EV93 gives WSi₂C₃ (P3m1) a density of states within about 0.2 eV of the Fermi level of 0.261 states/eV per atom, a Drude plasma energy (mean over directions) of 2.770 eV, a Drude plasma energy (in the basal plane) of 3.152 eV, a Drude plasma energy (along c) of 1.772 eV, a resistivity times mean free path, ρλ (mean over directions) of 23.77 10⁻¹⁶ Ω m² and a resistivity times mean free path, ρλ (in the basal plane) of 18.73 10⁻¹⁶ Ω m².

LDA gives WPt2Ni (I4/mmm) a density of states within about 0.2 eV of the Fermi level of 0.705 states/eV per atom and a mean Fermi velocity of 3.414 10⁵ m/s.

r²SCAN predicts that SnSi₂Ge₃ (I4̄m2) (+1% [001] uniaxial strain) has an energy relative to the unstrained cell of 0.675 meV/atom and a uniaxial stress, positive in tension of 1.025 GPa.

SG4 gives Pt₆AgSb (Fm3̄m) (fixed Pt₆CuSb cell) a lowest optical phonon at the zone centre (negative if imaginary) of 43.79 cm⁻¹.

r2SCAN+D3(BJ) predicts that Fr₂AsOClF₄ (I4mm) (remark: doubtful: it includes the strain energy of another functional's geometry) has a formation energy of -2.29 eV/atom.

LAK predicts that Au₂CuAl (P4/mmm) has a density of states within about 0.2 eV of the Fermi level of 0.264 states/eV per atom and a mean Fermi velocity of 11.41 10⁵ m/s.

r2SCAN+SOC predicts that Fr₂Tl₃InCl₆ (Amm2) (remark: doubtful: the cells may differ in a second way, such as a distortion that only some of them made, so their differences needn't come from the stated change) has a volume of 37.6 Å³/atom.

rSCAN gives TiSi₂O₆ (C2) (remark: doubtful: it includes the strain energy of another functional's geometry) a formation energy of -3.12 eV/atom.

r2SCAN+rVV10 gives Ta₂InC (R3m) (fixed Hf₂InC cell) a density of states within about 0.2 eV of the Fermi level of 0.397 states/eV per atom and a mean Fermi velocity of 4.884 10⁵ m/s.

r²SCAN predicts that NbNi5 (F-43m) has a computed band gap of 0.00 eV.

rVV10 gives Mg6SSe2Te3 (Pm) (+2.4% biaxial strain in the (100) plane, other dimensions held) a computed band gap of 1.70 eV.

MGGAC gives Hf₃Zr₂S₆Se₄ (P3m1) a hole mass (harmonic mean over directions) of 0.324 m_e.